r2SCAN with HSE06 band edges predicts that bromine replacing germanium in ordered Ge$_{0.25}$Si$_{0.75}$ (P$\bar{4}$m2) (chemically ordered alloy, growth conditions giving the lowest formation energy, Δμ(Br) = -1.15 eV, Δμ(Ge) = 0 eV with respect to elemental Br and Ge) (remark: not checked against measurements) has a formation energy with Fermi level at valence band top (charge +1) of 3.65 eV, a formation energy with Fermi level at valence band top (charge 0) of 4.37 eV, a formation energy with Fermi level at valence band top (charge -1) of 5.60 eV and a formation energy with Fermi level in mid gap of 4.11 eV.

r²SCAN predicts that an O atom (bonded to 1 In and 2 Ga; 3.24 Å from the defect) at an O vacancy holding one H (charge -1; as H on metal; the missing O was bonded to 4 In; nearest metals In at 2.0 Å, In at 2.1 Å, In at 2.2 Å, In at 2.8 Å and Ga at 3.3 Å) in amorphous In-Ga-O with In:Ga = 1:2 (remark: not checked against measurements; a learned potential made the glass; metals trap two of the electrons, and in HSE06 such forms are almost never as stable as charge +1; without the cell's charged background, about 0.2 eV higher per unit of positive charge; with the core hole its sign may differ) has an initial-state O 1s binding-energy shift (relative to its element's mean in the defect-free film) of 0.58 eV and an initial-state O 1s binding-energy shift (relative to the same atom without the defect) of -0.04 eV.

transition-state theory on rev-vdW-DF2//r2SCAN+rVV10 predicts that H2O adsorbed on a full inhibitor layer of bis(dimethylamino)dimethylsilane (bound by SiMe2(NMe2)2 + H* → SiC4H12N* + C2H7N; 2.3 per nm²) on hydroxylated m-ZrO$_2$($\bar{1}$11) with 4.5 bridging OH/nm² (lateral cell area 1.33 nm², under 10 Pa of gas) (remark: r2SCAN+rVV10 missed its lab check on layers' densities and losses) has a log10 of the equilibrium fractional coverage by the intact molecule, ignoring reactions (250 °C) of -4.3.

transition-state theory on optB88-vdW//r2SCAN+rVV10 predicts that the reaction C2H5O* + H2O → EtOH + OH* at a full inhibitor layer of ethanol (bound by EtOH → C2H5O* + ½ H2; 6.7 per nm²) on bare TiN(100) surface (lateral cell area 1.78 nm², under 10 Pa of gas) (remark: r2SCAN+rVV10 missed its lab check on layers' densities and losses; the reference surface relaxed to a lower form) has a log10 of the net rate per site in s⁻¹, ignoring competing reactions (150 °C) of -0.9, a log10 of the net rate per site in s⁻¹, ignoring competing reactions (250 °C) of 0.4, a log10 of the net rate per site in s⁻¹, ignoring competing reactions (350 °C) of 1.2 and a log10 of the net rate per site in s⁻¹, ignoring competing reactions (450 °C) of 1.8.